According to hybrid DFT (HSE06), an O vacancy near the interface of amorphous Al2O3 on amorphous In3GaZn2O8 (0.4 Å into the amorphous Al2O3 from interface 2, at a site bonded to 2 Al + 2 Zn) (remark: one site in one model; a metastable level; this method missed its lab check; includes rebonding) has an unrelaxed trap level (0 → +1, initial-state geometry) above the valence band top of amorphous In3GaZn2O8 of 0.17 eV, a lattice relaxation energy following the vertical 0 → +1 transition of 2.05 eV and a 1D configuration coordinate offset ΔQ, charge states +1/0 of 13.5 amu^½ Å.
At the hybrid DFT (HSE06) level, an O vacancy near the interface of amorphous HfO2 on amorphous In3GaZn2O8 (1.7 Å into the amorphous In3GaZn2O8 from interface 1, at a site bonded to 1 Ga + 2 In + 1 Zn) (remark: one site in one model; a metastable level; the glass itself may hold the carrier; a nearby site is lower; a lower state of another sort isn't counted; a lower structure may be missing; this method missed its lab check; includes rebonding) shows an unrelaxed trap level (+1 → +2, initial-state geometry) above the valence band top of amorphous In3GaZn2O8 of 0.33 eV, a lattice relaxation energy following the vertical +1 → +2 transition of 1.91 eV and a 1D configuration coordinate offset ΔQ, charge states +2/+1 of 12.6 amu^½ Å.